PBEsol on HSE06 geometries run on 2H-AlN, Be-Ge pair (Be_Al–Ge_Al), charge +1, spin 1/2, about C1 symmetry, nucleus: N with 3 Al at 1.88 to 1.89 Å, with the most spin finished: ¹⁴N Fermi contact hyperfine constant = 15.2 MHz, nitrogen-14 anisotropic hyperfine parameter (A∥ − a)/2 = 27.5 MHz, ¹⁴N quadrupole coupling constant e²qQ/h = 4.48 MHz, N↑ − N↓ in the atom's Voronoi cell = 0.599 electrons
DD-PBE0 on HSE06 geometries run on BN (F-43m), Si on B's site next to Si on B's site, charge +1, spin 1/2, about C2v symmetry, nucleus: N with 3 B at 1.55 to 1.57 Å and 1 Si at 1.70 Å, 1.7 Å from the atom with the most spin, mean of 4 alike finished: ¹⁴N Fermi contact hyperfine constant = 17.1 MHz, nitrogen-14 anisotropic hyperfine parameter (A∥ − a)/2 = 1.76 MHz, ¹⁴N quadrupole coupling constant e²qQ/h = -0.68 MHz, N↑ − N↓ in the atom's Voronoi cell = 0.039 electrons
HSE06 run on wurtzite GaN (P63mc), Ca on Ga's site next to Cd on Ga's site, charge -1, spin 1/2, about Cs symmetry, nucleus: N with 3 Ga at 1.90 to 1.91 Å and 1 Cd at 2.16 Å, 3.34 Å from the atom with the most spin, mean of 2 alike finished: ¹⁴N Fermi contact hyperfine constant = 2.08 MHz, nitrogen-14 anisotropic hyperfine parameter (A∥ − a)/2 = 2.03 MHz, ¹⁴N quadrupole coupling constant e²qQ/h = -0.70 MHz, electric field gradient asymmetry parameter = 0.25, N↑ − N↓ in the atom's Voronoi cell = 0.035 electrons, site-projected net spin of s character (PAW sphere) = 0.001 electrons